Pmc21 MgZnO2 doped with 2.6×10^21 cm^-3 Sn on Mg sites (12.5% substitution), ordered alloy, periodic array of neutral dopants, at the undoped r2SCAN lattice, no spin-orbit coupling / TASK on r2SCAN geometries (remark: not checked against measurements; the host is distorted throughout the cell) / shift of the valence band edge on doping (aligned at the host's cores): -0.066 eV / spectral weight kept by the valence band edge: 81 % / share of the valence band edge on Sn: 0.1 %
amorphous 2:1:2 indium-gallium-zinc oxide, In atom (bonded to 5 O; to 4 O without the defect; 3.96 Å from the defect) at interstitial H (charge -1; as H on metal; nearest metals In at 1.8 Å, In at 2.0 Å, Zn at 2.4 Å, Zn at 2.7 Å and In at 3.2 Å) / LAK on r2SCAN geometries (remark: such values missed their lab check, which had only other elements; a learned potential made the glass; usually not the lowest form at this charge) / quadrupole coupling C_Q of ¹¹⁵In: -183 MHz
reaction Al(N(CH3)2)(Me-amd)* → Al(N(CH3)2)* + Me-amd* on Al/Cu-terminated θ-CuAl2(101), Me-amd: N,N'-dimethylacetamidinate / harmonic transition-state theory on optB88-vdW//rev-vdW-DF2 (remark: the same calculation in rev-vdW-DF2 missed its lab check on barriers; the saddle has no imaginary mode on a rigid slab) / log10 of the forward rate constant in s⁻¹ (200 °C): 0.0 / log10 of the forward rate constant in s⁻¹ (300 °C): 1.9 / log10 of the forward rate constant in s⁻¹ (400 °C): 3.2 / log10 of the backward rate constant in s⁻¹ (300 °C, per site at unit coverages): 7.6
amorphous SiO2 with 4.1 OH per nm², band of the scissor of CH2 bonded to C and N (mixed with the antisymmetric deformation of CH3 bonded to C; one mode per cell) at the reacting site after the step O-H* + SiMe3(NEt2) → O-SiMe2(NEt2)* + CH4, 1.5 nm² cell / rev-vdW-DF2 (remark: such values missed their lab check in r2SCAN+rVV10; one small patch, and a learned potential made the glass; the product may have lower forms) / harmonic wavenumber: 1436 cm-1